* CuSeY₂ (space group #166), Hf_Y defect, site fraction 1/14: r2SCAN+SOC electronic DOS in a window of about ±0.4 eV centered on the Fermi energy 0.656 states/eV per atom
* CaGe₆Mn₄ (space group #121): r²SCAN magnetic moment per atom 0.76 Bohr magnetons per atom
* LaPd₆Sc (space group #123), neutral V_Pd defect (next to 8 Pd and 4 Sc), 32-atom host supercell: r2SCAN+SOC electronic DOS in a window of about ±0.4 eV centered on the Fermi energy 0.344 states/eV per atom
* Cd₂CsRbSb₂ (space group #164), Sn_Sb defect, site fraction 1/8: r²SCAN ΔE_sub 1.26 eV
* HfNiSc (space group #62), (001) surface plane, 15.3-Å-thick slab: optB86b-vdW work function φ 3.26 eV
* Y3Ni2AuIn3 (space group P-62m): r²SCAN lattice parameter a 7.602 Å, c-axis lattice parameter 3.793 Å, density 8.097 g/cm3, average nearest-neighbor distance ⟨dNN⟩ 2.853 Å, minimum atomic pair distance r_min 2.776 Å
* CdSSe₂Zn₂ (space group #119), Br_Se defect, site fraction 1/10: r²SCAN lattice parameter a 4.047 Å, c-axis lattice parameter 17.59 Å, average distance from the dopant site to its 4 nearest neighbors 2.765 Å, ΔV/V (per-atom volumes) 2.308 %
* PdAg3 (space group P63/mmc): PBEsol formation energy -0.04 eV per atom
* Ba₃O₂ (space group #109): r²SCAN formation energy -2.20 eV per atom
* Mg8SiSn3 (space group Pm-3m): r²SCAN calculated largest Eg near the Fermi energy 0.304 eV, calculated energy separation between the highest filled and lowest empty states 0.304 eV
* Al₃Sc₅ (space group #123), neutral V_Al defect (site 2 of 2), Sc-rich limit, 32-atom supercell: r2SCAN+rVV10 (remark: doubtful: it includes the strain energy of another functional's geometry) ΔEf 1.47 eV
* CoNb₂Rh (space group #12): HSE06 (remark: doubtful: it includes the strain energy of another functional's geometry) energy of mixing ΔE_mix (reference states: NbRh and NbCo, both in space group Pmma) 31.35 meV per atom